Computed values

| compound | symmetry | method | result |
|---|---|---|---|
| Cr5Si3 | F222 | r²SCAN | compression modulus 114 GPa |
| Cu2TiO5 | Cmcm | r²SCAN+U | formation energy -1.47 eV atom⁻¹ |